Within HISS, interstitial H in amorphous In-Ti oxide (In:Ti = 5:1) (mean over samples, Fermi level at the conduction band minimum, against ½H2) (remark: a learned potential made the glass; the activation energy is too high, to judge by measurements on In-Ga-Zn oxides) is found to have a formation energy of the most stable site plus percolation barrier for migration, charge +1 of 0.60 eV.
amorphous indium gallium oxide (In:Ga = 1:2 in atomic ratio) with interstitial hydrogen (sample #6 (180 atoms), Fermi level at the CBM, relative to ½H$_2$) was studied in HSE (remark: a learned potential made the glass; the activation energy is too high, to judge by measurements), where its formation energy of the most stable site plus percolation barrier for migration, charge +1 equals 0.44 eV.
interstitial H in amorphous In2O3 (in cells of 150 atoms) (sample #5 (150 atoms), Fermi level at the CBM, relative to ½H$_2$) was studied in HISS (remark: a learned potential made the glass; the activation energy is too high, to judge by measurements on In-Ga-Zn oxides), where its formation energy of the most stable site plus percolation barrier for migration, charge +1 equals 0.02 eV.
amorphous indium hafnium oxide (In:Hf = 5:1 in atomic ratio) with interstitial hydrogen (sample #5 (155 atoms), Fermi level at the CBM, relative to ½H$_2$) was studied in HSE06 (relaxed in HSE06) (remark: a learned potential made the glass; the activation energy is too high, to judge by measurements on In-Ga-Zn oxides), where its formation energy of the most stable site plus percolation barrier for migration, charge +1 equals 0.22 eV.
Within DD-PBE0, interstitial hydrogen in amorphous indium tin zinc oxide (In:Sn:Zn = 1:1:1) (sample-averaged, E$_F$ = CBM, ½H$_2$ reference) (remark: a learned potential made the glass; the activation energy is too high, to judge by measurements on In-Ga-Zn oxides) is found to have a formation energy of the most stable site plus percolation barrier for migration, charge +1 of 0.25 eV.
Within HSE06 (relaxed in HSE06), interstitial H in amorphous In-Sn oxide (In:Sn = 5:1) (155-atom sample no. 2, Fermi level at the conduction band minimum, against ½H2) (remark: a learned potential made the glass; the activation energy is too high, to judge by measurements on In-Ga-Zn oxides) is found to have a formation energy of the most stable site plus percolation barrier for migration, charge +1 of -0.37 eV.
interstitial hydrogen in amorphous indium gallium zinc oxide (In:Ga:Zn = 1:2:1) (sample #8 (171 atoms), Fermi level at the CBM, relative to ½H$_2$) was studied in HSE06 (relaxed in HSE06) (remark: a learned potential made the glass; the activation energy is too high, to judge by measurements), where its formation energy of the most stable site plus percolation barrier for migration, charge +1 equals 0.43 eV.
interstitial hydrogen in amorphous indium gallium zinc oxide (In:Ga:Zn = 2:1:3) (sample #3 (162 atoms), Fermi level at the CBM, relative to ½H$_2$) was studied in HSE (remark: a learned potential made the glass; the activation energy is too high, to judge by measurements), where its formation energy of the most stable site plus percolation barrier for migration, charge +1 equals 0.19 eV.
Within r²SCAN, amorphous indium gallium oxide (In:Ga = 1:1 in atomic ratio) with interstitial hydrogen (sample #8 (180 atoms), Fermi level at the CBM, relative to ½H$_2$) (remark: a learned potential made the glass; the activation energy is too high, to judge by measurements) is found to have a formation energy of the most stable site plus percolation barrier for migration, charge +1 of 0.26 eV.